compound; space group; case; functional; electron affinity [eV]
Hg₂ZnS₂Se; P3m1, no. 156; (11-20) facet, 6.2 Å thick; PBE; 4.53